First-principles data

H abstraction from H2O* to give OH* and H* on Ru(10-15) bearing 1.8 PhEt per nm², 1.69 nm² cell, PhEt: ethylbenzene by RPBE//rev-vdW-DF2 (remark: any barrier to entering the layer is left out) → energy of the transition state relative to the gas-phase reactant 0.41 eV
reaction Mo(PhEt)2* → Mo(cyclo[C(CHCH3)CHCHCHCHCH])(PhEt)* + H* on Mo(321) precovered with 7.8 O per nm², 1.67 nm² cell, PhEt: ethylbenzene by RPBE//rev-vdW-DF2 → energy of the transition state relative to the gas-phase reactant 1.49 eV
HCOOH* dissociation to COOH* and H* on the Ir(211) surface at a Cp precoverage of 1.6 nm⁻², 1.82 nm² cell by r²SCAN+rVV10//rev-vdW-DF2 (remark: the same calculation in rev-vdW-DF2 missed its lab check on clean surfaces' barriers; any barrier to entering the layer is left out) → energy of the transition state relative to the gas-phase reactant -1.17 eV
the reaction Rh(acac)(CO)2* → Rh(CO)2* + acac* on Rh(211) precovered with 5.6 CH3 per nm², 1.78 nm² cell, acac: acetylacetonate by RPBE//rev-vdW-DF2 → energy of the transition state relative to the gas-phase reactant 1.48 eV, energy of the transition state less that on the clean surface, both relative to the gas 2.78 eV
the reaction Ru(EtCp)2* → Ru(cyclo[C(CHCH3)CHCHCHCH])(EtCp)* + H* on Al-terminated RuAl(100) precovered with 1.9 CH3CH(CH2)CH3 per nm², 1.61 nm² cell by r²SCAN+rVV10//rev-vdW-DF2 (remark: the same calculation in rev-vdW-DF2 missed its lab check on clean surfaces' barriers; any barrier to entering the layer is left out) → energy of the transition state relative to the gas-phase reactant 0.11 eV